Calculated properties

Compound & Space group & System & Theory & Remark & Result \\
\hline
SrGa$_{2}$B$_{2}$O$_{7}$ & Cmcm & N$_\text{O}$ center (site 4 of 4), 3.57% N-doped & r2SCAN meta-GGA & - & total spin magnetic moment of the cell 1 Bohr magnetons; maximum site-projected spin moment 0.489 Bohr magnetons \\
Sr6InAl & I4/mmm & - & TM & doubtful: it includes the strain energy of another functional's geometry & formation energy from the elements -0.11 eV/atom \\
LiNbO3 & Pm & P substituting for O (2-fold site), 1 in 18 & SevenNet-0 (machine-learned potential) & - & substitution energy 4.89 eV \\
ThFe$_{2}$Ge$_{2}$ & I4/mmm & Bi$_\text{Ge}$ center, 1 in every 10 substituted & HSE06 hybrid DFT & - & DOS near E$_{F}$ (about ±0.4 eV) 0.378 states/eV per atom \\